Relaxed structures from a DFT study of a free-standing (101) film of 6 cation layers cut from tetragonal (P42/nmc) ZrO2; indexed on a 3.6 × 3.6 × 5.2 Å cell, with 2 H2O taken up on each face, doped with 1 La for Zr and 1 interstitial H per 45 Å² cell

They can include metastable forms, forms that only their symmetry keeps from distorting, and reference structures, such as a clean host or a free molecule. Many lattices were held, and may come from another functional. Learned potentials proposed many of the starting structures, and made any amorphous part.

A film (9 H, 1 La, 52 O and 23 Zr atoms), relaxed in r2SCAN+rVV10:
85
Lattice="7.1895 0 0 3.5947 6.3247 0 0 0 34.3" pbc="T T F"
H 1.802 2.433 7.023
H 5.398 2.426 7.026
O 5.397 1.546 7.408
O 1.803 1.551 7.401
H 3.604 0.204 7.645
H 7.19 0.204 7.645
O 3.604 6.322 8.59
O 7.191 6.322 8.59
O 5.398 3.736 9.008
O 8.993 3.737 9.004
Zr 1.804 1.445 9.404
Zr 5.398 1.446 9.413
Zr 3.6 4.492 9.692
Zr 7.195 4.491 9.694
O 3.599 2.238 10.115
O 7.197 2.237 10.115
O 5.397 5.921 10.479
O 8.991 5.919 10.478
O 3.598 4.412 11.691
O 7.195 4.412 11.692
O 1.804 1.718 12.034
O 5.398 1.719 12.028
Zr 5.399 5.764 12.542
Zr 8.995 5.761 12.543
Zr 3.601 2.529 12.619
Zr 7.196 2.527 12.623
O 3.603 0.254 13.167
O 7.195 0.256 13.157
O 5.396 3.889 13.477
O 8.991 3.89 13.482
O 3.599 2.407 14.661
O 7.193 2.405 14.666
O 5.397 6.026 14.967
O 8.996 6.025 14.97
Zr 5.398 3.717 15.534
Zr 8.996 3.718 15.541
Zr 3.602 0.532 15.565
Zr 7.197 0.53 15.574
O 3.604 4.559 16.143
O 7.194 4.571 16.125
O 1.806 1.841 16.447
O 5.39 1.845 16.447
O 3.606 0.383 17.639
O 7.186 0.378 17.622
O 5.411 3.976 17.927
O 8.983 3.989 17.924
Zr 1.81 1.669 18.51
Zr 5.392 1.677 18.509
Zr 3.609 4.822 18.543
Zr 7.194 4.831 18.505
O 7.201 2.507 19.139
O 3.595 2.553 19.062
O 5.362 6.13 19.409
O 9.022 6.114 19.415
O 7.143 4.694 20.543
O 3.658 4.657 20.623
O 1.844 1.899 20.889
O 5.355 1.932 20.872
Zr 7.2 2.796 21.423
Zr 3.588 2.786 21.519
Zr 5.396 5.95 21.486
Zr 8.986 5.993 21.462
O 7.18 0.534 22.043
O 3.605 0.43 22.184
O 8.92 4.088 22.248
O 5.503 4.033 22.377
O 7.351 2.642 23.513
O 3.515 2.773 23.552
O 9.227 5.954 24.006
O 5.157 6.004 24.072
Zr 8.985 3.921 24.314
Zr 5.442 3.856 24.428
Zr 7.154 0.884 24.535
La 3.619 0.691 24.856
O 7.211 4.591 25.217
O 5.561 2.025 25.334
O 1.623 2.135 25.548
O 3.598 4.184 25.583
H 3.57 4.972 26.181
H 1.533 2.192 26.502
O 7.264 0.219 26.6
H 1.634 0.087 27.128
O 2.631 0.071 27.235
H 6.626 0.667 27.162
H 6.466 5.463 27.277

A film (9 H, 1 La, 52 O and 23 Zr atoms), relaxed in r2SCAN+rVV10:
85
Lattice="7.1895 0 0 3.5947 6.3247 0 0 0 34.4" pbc="T T F"
H 1.799 2.443 6.982
H 5.393 2.449 6.979
O 1.799 1.562 7.363
O 5.393 1.566 7.355
H 3.592 0.221 7.599
H 7.196 0.22 7.599
O 3.599 0.012 8.544
O 7.188 0.012 8.543
O 5.395 3.752 8.956
O 8.99 3.751 8.96
Zr 1.801 1.461 9.367
Zr 5.395 1.46 9.358
Zr 3.598 4.506 9.645
Zr 7.192 4.506 9.644
O 3.6 2.253 10.068
O 7.191 2.253 10.066
O 5.392 5.934 10.431
O 8.988 5.936 10.432
O 3.596 4.427 11.644
O 7.189 4.427 11.642
O 1.8 1.735 11.979
O 5.397 1.734 11.986
Zr 5.397 5.777 12.495
Zr 8.991 5.781 12.494
Zr 3.599 2.542 12.574
Zr 7.194 2.544 12.573
O 3.598 0.272 13.109
O 7.195 0.27 13.119
O 5.393 3.907 13.435
O 8.986 3.907 13.43
O 3.593 2.422 14.618
O 7.191 2.423 14.615
O 5.4 6.043 14.925
O 8.987 6.044 14.923
Zr 3.599 0.55 15.528
Zr 7.194 0.549 15.525
Zr 5.398 3.739 15.494
Zr 8.991 3.737 15.486
O 3.597 4.589 16.074
O 7.196 4.574 16.106
O 1.793 1.866 16.403
O 5.397 1.863 16.402
O 3.589 0.399 17.577
O 7.196 0.399 17.595
O 5.383 4.009 17.885
O 9.007 3.996 17.885
Zr 1.799 1.705 18.464
Zr 5.4 1.696 18.464
Zr 7.204 4.84 18.493
Zr 3.596 4.851 18.475
O 7.188 2.576 19.006
O 3.605 2.523 19.109
O 5.425 6.136 19.368
O 8.951 6.154 19.364
O 3.535 4.715 20.504
O 7.261 4.664 20.583
O 5.453 1.933 20.846
O 1.742 1.972 20.837
Zr 3.611 2.798 21.42
Zr 5.388 6.026 21.405
Zr 8.986 5.974 21.431
Zr 7.177 2.814 21.476
O 3.579 0.561 21.892
O 7.195 0.466 22.163
O 5.292 4.14 22.221
O 9.14 4.062 22.375
O 3.878 2.57 23.503
O 7.094 2.86 23.519
O 5.66 5.994 24.009
O 8.689 6.066 24.053
Zr 5.36 3.948 24.285
Zr 8.951 3.942 24.409
La 7.202 0.732 24.729
Zr 3.528 0.935 24.677
O 3.571 4.625 25.147
O 1.914 2.109 25.244
O 5.23 2.146 25.634
O 7.138 4.222 25.601
H 7.142 4.99 26.223
H 5.361 2.35 26.564
O 3.42 0.236 26.694
H 1.741 0.248 27.132
H 4.184 5.524 27.109
O 0.754 0.149 27.185
H 3.936 0.587 27.421

A film (9 H, 1 La, 52 O and 23 Zr atoms), relaxed in r2SCAN+rVV10:
85
Lattice="7.1895 0 0 3.5947 6.3247 0 0 0 34.5" pbc="T T F"
H 1.767 2.429 7.019
H 5.36 2.433 7.019
O 1.77 1.548 7.401
O 5.363 1.551 7.398
H 3.56 0.204 7.641
H 7.161 0.203 7.641
O 7.161 6.322 8.586
O 10.752 6.322 8.586
O 5.362 3.738 9.001
O 8.958 3.738 9.003
Zr 1.768 1.447 9.406
Zr 5.363 1.447 9.401
Zr 3.566 4.492 9.69
Zr 7.16 4.492 9.689
O 3.566 2.239 10.111
O 7.159 2.239 10.109
O 5.36 5.923 10.476
O 8.957 5.923 10.476
O 3.566 4.413 11.689
O 7.158 4.413 11.688
O 1.767 1.723 12.029
O 5.364 1.722 12.032
Zr 5.361 5.766 12.54
Zr 8.956 5.768 12.539
Zr 3.566 2.53 12.622
Zr 7.161 2.532 12.621
O 3.564 0.259 13.155
O 7.159 0.257 13.165
O 5.362 3.896 13.483
O 8.954 3.895 13.478
O 3.562 2.41 14.665
O 7.16 2.411 14.663
O 5.366 6.032 14.974
O 8.953 6.032 14.973
Zr 5.363 3.727 15.541
Zr 8.956 3.726 15.534
Zr 3.564 0.538 15.578
Zr 7.16 0.536 15.574
O 3.563 4.577 16.123
O 7.161 4.562 16.155
O 1.761 1.855 16.452
O 5.364 1.852 16.451
O 3.556 0.388 17.627
O 7.163 0.388 17.643
O 5.347 3.999 17.936
O 8.972 3.986 17.935
Zr 1.764 1.695 18.515
Zr 5.364 1.687 18.514
Zr 3.56 4.841 18.525
Zr 7.167 4.829 18.543
O 7.154 2.564 19.056
O 3.569 2.512 19.16
O 5.391 6.127 19.42
O 8.918 6.145 19.414
O 3.5 4.705 20.555
O 7.228 4.652 20.633
O 5.42 1.925 20.897
O 1.709 1.964 20.89
Zr 3.579 2.789 21.473
Zr 7.144 2.804 21.529
Zr 5.353 6.018 21.457
Zr 8.952 5.964 21.48
O 3.546 0.551 21.94
O 7.16 0.458 22.214
O 5.258 4.132 22.274
O 9.108 4.055 22.429
O 3.847 2.558 23.557
O 7.06 2.853 23.572
O 5.625 5.987 24.063
O 8.651 6.059 24.111
Zr 5.325 3.941 24.338
Zr 8.914 3.936 24.464
Zr 3.491 0.928 24.738
La 7.166 0.724 24.782
O 3.537 4.618 25.199
O 1.878 2.103 25.298
O 5.195 2.139 25.691
O 7.1 4.215 25.657
H 7.103 4.982 26.28
H 5.332 2.345 26.62
O 3.379 0.231 26.755
O 0.712 0.155 27.243
H 1.7 0.254 27.191
H 4.145 5.529 27.177
H 3.899 0.577 27.481

A film (9 H, 1 La, 52 O and 23 Zr atoms), relaxed in r2SCAN+rVV10:
85
Lattice="7.1895 0 0 3.5947 6.3247 0 0 0 34.8" pbc="T T F"
H 1.839 2.368 6.993
H 5.43 2.352 6.99
O 1.834 1.484 7.368
O 5.426 1.474 7.378
H 3.639 0.133 7.617
H 7.211 0.132 7.615
O 3.636 6.252 8.56
O 7.22 6.252 8.561
O 5.427 3.666 8.98
O 9.022 3.67 8.974
Zr 1.832 1.377 9.37
Zr 5.427 1.38 9.384
Zr 3.629 4.422 9.666
Zr 7.225 4.421 9.664
O 3.626 2.169 10.085
O 7.227 2.169 10.083
O 5.425 5.855 10.451
O 9.024 5.852 10.45
O 3.63 4.342 11.665
O 7.226 4.343 11.663
O 1.83 1.651 12.015
O 5.428 1.654 12.002
Zr 5.426 5.701 12.512
Zr 9.021 5.697 12.512
Zr 3.63 2.459 12.604
Zr 7.223 2.462 12.599
O 3.631 0.191 13.124
O 7.222 0.184 13.146
O 5.427 3.827 13.454
O 9.022 3.828 13.458
O 3.636 2.34 14.647
O 7.218 2.339 14.635
O 5.433 5.961 14.943
O 9.014 5.964 14.954
Zr 5.428 3.664 15.507
Zr 9.018 3.67 15.513
Zr 3.626 0.464 15.554
Zr 7.226 0.462 15.553
O 3.631 4.518 16.078
O 7.22 4.485 16.139
O 1.811 1.786 16.416
O 5.448 1.786 16.435
O 3.604 0.329 17.579
O 7.251 0.294 17.64
O 9.065 3.941 17.9
O 5.379 3.951 17.925
Zr 1.831 1.625 18.456
Zr 5.427 1.652 18.476
Zr 7.223 4.749 18.549
Zr 3.618 4.772 18.524
O 7.229 2.526 18.884
O 3.62 2.464 19.159
O 5.566 6.098 19.449
O 8.903 6.081 19.367
O 7.284 4.51 20.639
O 3.612 4.86 20.598
O 5.69 1.735 20.987
O 1.54 1.757 21.105
Zr 9.067 5.945 21.398
Zr 5.383 5.98 21.496
La 3.619 2.718 21.695
Zr 7.17 2.843 21.839
O 3.67 0.314 22.165
O 7.201 0.152 22.63
O 5.477 4.184 22.592
O 8.859 4.148 22.691
H 4.581 0.146 23.639
O 6.916 2.553 23.898
O 3.635 2.704 24.062
O 5.049 0.057 24.508
O 5.651 6.142 24.61
Zr 5.351 4.016 24.682
Zr 9.025 3.96 24.693
Zr 7.373 0.684 24.801
O 3.502 4.928 25.242
Zr 3.449 1.189 25.517
O 1.674 2.13 25.661
O 7.206 4.297 25.776
O 4.895 2.617 26.229
H 7.226 5.01 26.466
H 5.646 2.122 26.661
O 6.716 0.914 26.752
O 3.73 0.197 27.24
H 7.418 1.301 27.286
H 4.503 0.253 27.81

A film (9 H, 1 La, 52 O and 23 Zr atoms), relaxed in r2SCAN+rVV10:
85
Lattice="7.1895 0 0 3.5947 6.3247 0 0 0 35.2" pbc="T T F"
H 5.409 2.344 7.019
H 1.812 2.379 7.011
O 1.814 1.492 7.379
O 5.411 1.469 7.414
H 3.638 0.133 7.638
H 7.178 0.135 7.639
O 3.625 6.253 8.583
O 7.191 6.252 8.582
O 5.412 3.664 9.009
O 9.006 3.672 8.991
Zr 1.816 1.376 9.379
Zr 5.411 1.381 9.421
Zr 3.615 4.422 9.686
Zr 7.212 4.423 9.688
O 3.605 2.17 10.105
O 7.216 2.169 10.108
O 5.409 5.857 10.472
O 8.999 5.85 10.472
O 3.611 4.344 11.684
O 7.206 4.343 11.687
O 1.817 1.647 12.044
O 5.407 1.656 12.012
Zr 5.407 5.702 12.532
Zr 9.001 5.694 12.537
Zr 3.613 2.462 12.617
Zr 7.207 2.458 12.622
O 7.2 0.191 13.142
O 3.614 0.184 13.17
O 5.406 3.825 13.472
O 9.001 3.825 13.476
O 3.614 2.338 14.654
O 7.2 2.339 14.666
O 5.398 5.959 14.96
O 9.009 5.96 14.969
Zr 5.404 3.663 15.524
Zr 9.003 3.664 15.532
Zr 3.606 0.46 15.568
Zr 7.206 0.463 15.572
O 7.202 4.52 16.09
O 3.611 4.482 16.159
O 1.834 1.782 16.438
O 5.384 1.779 16.446
O 7.225 0.327 17.595
O 3.583 0.289 17.661
O 5.456 3.949 17.931
O 8.95 3.945 17.917
Zr 1.816 1.612 18.481
Zr 5.405 1.643 18.483
Zr 7.207 4.772 18.537
Zr 3.604 4.74 18.563
O 3.609 2.524 18.862
O 7.21 2.466 19.168
O 9.131 6.091 19.401
O 5.248 6.075 19.463
O 7.213 4.873 20.61
O 3.506 4.459 20.658
O 2.113 1.764 21.046
O 5.142 1.767 21.025
Zr 9.005 5.948 21.438
Zr 5.461 5.983 21.509
La 7.235 2.744 21.634
Zr 3.633 2.828 21.876
O 7.207 0.334 22.064
O 3.651 0.217 22.59
O 9.087 4.13 22.706
O 5.301 4.169 22.655
H 6.24 1.532 23.641
O 6.779 2.265 23.995
O 3.641 2.595 24.022
O 5.263 6.288 24.533
O 9.186 6.296 24.603
Zr 3.607 0.554 24.721
Zr 5.376 3.993 24.745
Zr 9.194 4.119 24.745
O 7.244 4.726 25.091
Zr 7.251 0.74 25.62
O 3.678 4.701 25.69
O 1.466 2.442 25.908
O 5.656 2.392 26.163
H 2.183 2.073 26.48
O 3.448 0.925 26.75
H 5 2.173 26.841
H 3.094 0.362 27.443
O 7.389 0.463 27.564
H 7.296 1.186 28.189

A film (9 H, 1 La, 52 O and 23 Zr atoms), relaxed in r2SCAN+rVV10:
85
Lattice="7.1895 0 0 3.5947 6.3247 0 0 0 34.9" pbc="T T F"
H 1.8 2.375 6.981
H 5.399 2.355 6.986
O 1.799 1.489 7.352
O 5.397 1.476 7.373
H 3.618 0.135 7.605
H 7.179 0.137 7.607
O 7.187 6.255 8.55
O 3.607 6.255 8.551
O 5.398 3.668 8.972
O 8.992 3.673 8.962
Zr 1.803 1.379 9.355
Zr 5.398 1.382 9.379
Zr 3.599 4.424 9.654
Zr 7.195 4.425 9.656
O 3.595 2.172 10.073
O 7.2 2.171 10.075
O 5.4 5.858 10.44
O 8.989 5.854 10.441
O 3.6 4.345 11.653
O 7.194 4.344 11.655
O 1.805 1.651 12.007
O 5.395 1.657 11.988
Zr 5.397 5.702 12.502
Zr 8.991 5.697 12.505
Zr 3.601 2.464 12.587
Zr 7.195 2.46 12.592
O 3.602 0.185 13.138
O 7.192 0.193 13.111
O 5.396 3.827 13.444
O 8.992 3.828 13.447
O 3.604 2.34 14.625
O 7.19 2.34 14.637
O 5.389 5.962 14.931
O 8.999 5.964 14.94
Zr 3.596 0.462 15.539
Zr 7.196 0.464 15.543
Zr 5.395 3.665 15.497
Zr 8.995 3.667 15.504
O 3.602 4.485 16.129
O 7.193 4.521 16.064
O 1.824 1.785 16.41
O 5.376 1.782 16.419
O 3.573 0.291 17.632
O 7.217 0.328 17.568
O 8.942 3.948 17.89
O 5.446 3.953 17.906
Zr 1.807 1.613 18.453
Zr 5.396 1.647 18.457
Zr 3.595 4.743 18.54
Zr 7.199 4.775 18.509
O 3.6 2.525 18.837
O 7.203 2.468 19.141
O 5.238 6.079 19.442
O 9.121 6.095 19.374
O 3.491 4.46 20.632
O 7.205 4.879 20.586
O 2.106 1.765 21.025
O 5.135 1.77 20.999
Zr 8.998 5.952 21.414
Zr 5.461 5.99 21.491
La 7.227 2.748 21.605
Zr 3.625 2.829 21.849
O 7.201 0.336 22.042
O 3.651 0.218 22.575
O 5.289 4.174 22.633
O 9.079 4.131 22.679
H 6.251 1.531 23.616
O 6.773 2.278 23.963
O 3.626 2.596 23.994
O 5.265 6.285 24.514
O 9.2 6.283 24.585
Zr 3.622 0.56 24.724
Zr 5.377 3.986 24.713
Zr 9.189 4.108 24.715
O 7.244 4.72 25.061
Zr 7.264 0.721 25.604
O 3.674 4.684 25.689
O 1.453 2.437 25.884
O 5.621 2.341 26.102
H 2.163 2.086 26.473
O 3.422 0.879 26.741
H 5.053 2.187 26.868
H 2.911 0.402 27.402
O 0.351 0.44 27.542
H 3.775 5.897 27.919

A film (9 H, 1 La, 52 O and 23 Zr atoms), relaxed in r2SCAN+rVV10:
85
Lattice="7.1895 0 0 3.5947 6.3247 0 0 0 34.9" pbc="T T F"
H 1.799 2.351 6.992
H 5.398 2.368 6.984
O 1.802 1.473 7.38
O 5.4 1.484 7.358
H 3.583 0.131 7.61
H 7.212 0.133 7.612
O 3.593 6.251 8.556
O 7.201 6.251 8.555
O 5.399 3.669 8.965
O 8.993 3.664 8.979
Zr 1.804 1.378 9.385
Zr 5.399 1.375 9.36
Zr 3.603 4.42 9.659
Zr 7.195 4.421 9.661
O 3.606 2.168 10.078
O 7.191 2.167 10.081
O 5.4 5.849 10.445
O 8.989 5.855 10.445
O 3.601 4.343 11.657
O 7.195 4.342 11.66
O 5.397 1.648 12.012
O 1.807 1.653 11.992
Zr 5.398 5.694 12.51
Zr 8.992 5.7 12.506
Zr 3.602 2.462 12.591
Zr 7.197 2.457 12.595
O 3.598 0.183 13.143
O 7.198 0.191 13.116
O 8.993 3.825 13.447
O 5.397 3.826 13.45
O 3.596 2.338 14.627
O 7.2 2.338 14.64
O 5.39 5.962 14.943
O 9.001 5.96 14.934
Zr 3.604 0.46 15.54
Zr 7.193 0.463 15.545
Zr 5.396 3.665 15.507
Zr 8.995 3.664 15.5
O 3.599 4.483 16.133
O 7.197 4.52 16.064
O 1.825 1.78 16.42
O 5.375 1.783 16.411
O 3.628 0.29 17.634
O 7.173 0.328 17.57
O 5.447 3.946 17.893
O 8.942 3.952 17.907
Zr 1.803 1.644 18.457
Zr 5.392 1.613 18.454
Zr 3.604 4.743 18.54
Zr 7.19 4.775 18.513
O 3.598 2.525 18.837
O 7.187 2.468 19.141
O 5.269 6.093 19.374
O 9.15 6.078 19.443
O 3.709 4.46 20.632
O 7.184 4.879 20.588
O 2.064 1.769 20.996
O 5.094 1.765 21.02
Zr 5.39 5.95 21.414
Zr 8.929 5.991 21.49
La 7.162 2.747 21.603
Zr 3.575 2.826 21.848
O 7.188 0.336 22.041
O 3.549 0.222 22.573
O 9.099 4.173 22.63
O 5.311 4.13 22.676
H 0.951 1.533 23.615
O 7.617 2.279 23.961
O 3.573 2.597 23.991
O 9.123 6.287 24.51
O 5.188 6.284 24.58
Zr 3.577 0.561 24.721
Zr 9.011 3.988 24.709
Zr 5.199 4.109 24.711
O 7.145 4.722 25.056
Zr 7.125 0.723 25.599
O 3.524 4.686 25.685
O 5.745 2.438 25.881
O 1.577 2.343 26.098
H 5.036 2.088 26.471
O 3.776 0.879 26.738
H 2.142 2.191 26.867
H 4.284 0.4 27.401
O 6.856 0.444 27.539
H 3.429 5.901 27.916

A film (9 H, 1 La, 52 O and 23 Zr atoms), relaxed in r2SCAN+rVV10:
85
Lattice="7.1895 0 0 3.5947 6.3247 0 0 0 34.7" pbc="T T F"
H 1.817 2.344 7.019
H 5.412 2.347 7.015
O 1.833 1.465 7.405
O 5.421 1.467 7.398
H 3.621 0.112 7.646
H 7.222 0.115 7.647
O 3.62 6.239 8.593
O 7.219 6.236 8.592
O 5.423 3.655 9.008
O 9.014 3.654 9.012
Zr 1.828 1.367 9.408
Zr 5.422 1.366 9.401
Zr 3.625 4.406 9.698
Zr 7.219 4.409 9.703
O 3.626 2.152 10.115
O 7.217 2.157 10.112
O 5.42 5.841 10.482
O 9.015 5.843 10.483
O 3.625 4.324 11.69
O 7.217 4.332 11.707
O 1.823 1.642 12.036
O 5.425 1.641 12.043
Zr 5.42 5.697 12.543
Zr 9.014 5.7 12.543
Zr 7.22 2.445 12.622
Zr 3.624 2.443 12.65
O 3.622 0.197 13.128
O 7.219 0.159 13.197
O 5.389 3.818 13.492
O 9.047 3.817 13.488
O 7.221 2.343 14.628
O 3.622 2.312 14.721
O 5.466 5.966 15
O 8.97 5.966 14.995
Zr 5.413 3.667 15.524
Zr 9.023 3.665 15.518
Zr 3.624 0.458 15.639
Zr 7.218 0.454 15.617
O 3.622 4.55 16.012
O 7.22 4.462 16.241
O 1.674 1.802 16.477
O 5.573 1.8 16.473
O 7.218 0.274 17.739
O 3.625 0.545 17.662
O 2.146 3.699 18.244
O 5.105 3.7 18.234
Zr 1.781 1.633 18.529
Zr 5.47 1.631 18.527
La 7.22 4.731 18.806
Zr 3.626 4.907 18.959
O 7.218 2.353 19.296
O 3.628 1.983 19.733
O 5.342 6.182 19.725
O 9.101 6.183 19.734
H 3.628 1.148 20.23
O 3.642 4.564 20.947
O 7.227 4.629 21.13
O 1.745 1.941 21.534
O 5.499 1.946 21.552
Zr 5.4 6.023 21.841
Zr 9.015 6.018 21.854
Zr 3.622 2.75 22.13
Zr 7.221 2.829 22.087
O 3.614 0.538 22.283
O 7.212 0.33 22.661
O 5.363 4.2 22.903
O 9.103 4.18 22.893
O 3.662 2.589 24.135
O 7.249 2.668 24.137
O 5.298 0.022 24.479
O 1.891 0.052 24.525
Zr 5.4 4.104 24.903
Zr 8.976 4.094 24.905
Zr 7.165 0.725 24.998
Zr 3.598 0.831 25.434
O 3.603 4.893 25.498
O 7.197 4.8 25.671
O 5.321 2.288 26.043
O 2.064 2.389 26.105
H 1.556 2.078 26.875
H 5.654 2.099 26.932
O 7.292 0.872 27.025
O 3.613 0.578 27.407
H 0.296 0.13 27.601
H 7.282 5.985 27.685

A film (9 H, 1 La, 52 O and 23 Zr atoms), relaxed in r2SCAN+rVV10:
85
Lattice="7.1895 0 0 3.5947 6.3247 0 0 0 34.7" pbc="T T F"
H 1.783 2.333 7.024
H 5.377 2.338 7.022
O 1.792 1.453 7.408
O 5.381 1.456 7.402
H 3.583 0.099 7.651
H 7.186 0.102 7.652
O 3.584 6.227 8.598
O 7.183 6.223 8.597
O 5.386 3.643 9.015
O 8.977 3.642 9.018
Zr 1.791 1.355 9.412
Zr 5.384 1.353 9.405
Zr 3.587 4.394 9.704
Zr 7.181 4.397 9.709
O 3.589 2.14 10.12
O 7.181 2.144 10.117
O 5.383 5.83 10.489
O 8.979 5.832 10.49
O 3.586 4.313 11.696
O 7.181 4.321 11.713
O 1.787 1.631 12.044
O 5.389 1.63 12.049
Zr 8.981 5.688 12.55
Zr 7.183 2.434 12.629
Zr 5.387 5.687 12.55
Zr 3.588 2.433 12.656
O 3.588 0.186 13.134
O 7.184 0.148 13.204
O 5.352 3.808 13.497
O 9.011 3.807 13.498
O 7.181 2.333 14.635
O 3.589 2.302 14.728
O 5.432 5.956 15.003
O 8.936 5.956 15.003
Zr 5.379 3.656 15.528
Zr 8.989 3.657 15.529
Zr 3.589 0.448 15.644
Zr 7.184 0.445 15.622
O 3.589 4.541 16.018
O 7.184 4.453 16.246
O 1.638 1.791 16.479
O 5.539 1.791 16.481
O 7.186 0.266 17.744
O 3.588 0.536 17.668
O 2.11 3.691 18.24
O 5.07 3.692 18.242
Zr 1.745 1.623 18.532
Zr 5.435 1.624 18.533
La 7.185 4.723 18.809
Zr 3.59 4.898 18.963
O 7.185 2.344 19.302
O 3.589 1.975 19.735
O 5.306 6.173 19.735
O 9.063 6.172 19.731
H 3.589 1.139 20.231
O 3.583 4.554 20.949
O 7.183 4.62 21.133
O 1.718 1.934 21.548
O 5.467 1.932 21.537
Zr 8.999 6.011 21.847
Zr 5.385 6.01 21.854
Zr 3.594 2.74 22.131
Zr 7.185 2.816 22.085
O 3.597 0.527 22.292
O 7.189 0.323 22.658
O 5.306 4.174 22.896
O 9.053 4.182 22.901
O 3.577 2.579 24.138
O 7.169 2.659 24.134
O 1.895 0.017 24.492
O 5.312 0.03 24.512
Zr 5.413 4.085 24.904
Zr 8.991 4.091 24.903
Zr 7.208 0.718 25.006
Zr 3.601 0.818 25.425
O 3.603 4.879 25.504
O 7.197 4.79 25.669
O 1.924 2.301 26.052
O 5.199 2.342 26.084
H 1.55 2.074 26.917
H 5.629 2.074 26.911
O 7.156 0.846 27.034
O 3.576 0.575 27.399
H 7.124 0.077 27.606
H 7.163 5.98 27.678

A film (9 H, 1 La, 52 O and 23 Zr atoms), relaxed in r2SCAN+rVV10:
85
Lattice="7.1895 0 0 3.5947 6.3247 0 0 0 34.7" pbc="T T F"
H 1.813 2.293 7.024
H 5.38 2.313 7.013
O 1.791 1.42 7.422
O 5.399 1.433 7.396
H 7.202 0.038 7.657
H 3.579 0.069 7.671
O 3.584 6.18 8.606
O 7.199 6.198 8.618
O 5.39 3.619 9.025
O 8.992 3.615 9.038
Zr 1.799 1.339 9.425
Zr 5.395 1.335 9.396
Zr 3.597 4.362 9.747
Zr 7.19 4.357 9.712
O 3.602 2.122 10.105
O 7.186 2.105 10.132
O 5.367 5.81 10.509
O 9.011 5.816 10.512
O 7.188 4.3 11.683
O 3.596 4.279 11.77
O 1.832 1.635 12.098
O 5.36 1.63 12.122
Zr 5.389 5.676 12.548
Zr 8.994 5.682 12.547
Zr 3.595 2.426 12.736
Zr 7.191 2.428 12.732
O 7.194 0.19 13.097
O 3.592 0.124 13.294
O 5.544 3.832 13.558
O 8.836 3.831 13.555
O 3.594 2.537 14.743
O 7.191 2.283 14.819
O 5.073 5.701 15.375
O 9.308 5.701 15.372
Zr 5.439 3.643 15.617
Zr 8.941 3.643 15.615
La 3.595 0.406 15.902
Zr 7.19 0.599 16.059
O 7.191 4.348 16.404
O 1.722 1.865 16.821
O 5.469 1.865 16.821
O 3.595 3.966 16.82
H 3.594 3.105 17.264
O 7.189 0.238 18.031
O 3.595 0.322 18.224
O 5.439 3.937 18.613
O 8.941 3.936 18.614
Zr 1.796 1.68 18.97
Zr 5.396 1.68 18.97
Zr 7.19 4.797 19.135
Zr 3.596 4.772 19.17
O 3.596 2.511 19.546
O 7.19 2.37 19.668
O 5.302 6.168 19.979
O 9.078 6.168 19.98
O 3.596 4.616 21.201
O 7.19 4.654 21.156
O 1.819 1.984 21.493
O 5.372 1.984 21.493
Zr 5.388 6.032 22.009
Zr 8.992 6.032 22.009
Zr 7.19 2.764 22.114
Zr 3.595 2.763 22.168
O 3.595 0.497 22.616
O 7.19 0.516 22.611
O 5.408 4.157 22.977
O 8.972 4.157 22.977
O 3.596 2.634 24.205
O 7.19 2.63 24.182
O 1.801 0.008 24.57
O 5.391 0.008 24.57
Zr 5.398 4.08 24.971
Zr 8.984 4.08 24.971
Zr 3.596 0.784 25.295
Zr 7.19 0.792 25.277
O 3.596 4.831 25.657
O 7.191 4.829 25.673
O 1.796 2.251 26.089
O 5.394 2.251 26.089
H 1.783 2.059 27.037
H 5.408 2.059 27.037
O 3.596 0.691 27.296
O 7.191 0.694 27.281
H 3.595 6.139 27.666
H 7.189 6.139 27.687
